Simulation summary

formula  case  theory  remark  energy change on moving the solute from a substitutional site in bulk WSi2 to the most stable segregation site [eV]
P substituting for Si at the (211) twin boundary in C11b WSi2  one solute atom per 0.85 nm²  r²SCAN  not checked against measurements  -0.56
S substituting for W at the coincidence interface of tetragonal WSi2(110) with N-terminated TiN(111)  one solute atom per 0.71 nm², matched at 4:9 surface cells, rotated by 0.2°, TiN strained by 1.2% and 0.4%  r²SCAN  not checked against measurements; an idealized interface, with no sites tried inside the TiN; the solute relaxes over 1 Å off that site  -4.59
As substituting for Si at the coincidence interface of tetragonal WSi2(110) with Si-terminated 3C-SiC(111)  one solute atom per 0.71 nm², with SiC strained -1.7% and -2.5% to fit a 4:9 surface-cell match at 0.2° rotation  r²SCAN  not checked against measurements; an idealized interface, with no sites tried inside the SiC  -1.40
Cl-for-Si substitution at the CSL interface of tetragonal WSi2(110) and WC-type TaN(0001) (Ta-terminated)  one solute atom per 0.71 nm², with TaN strained 3.1% and 2.3% to fit a 4:9 surface-cell match at 0.2° rotation  RPBE  not checked against measurements; an idealized interface, with no sites tried inside the TaN  -1.38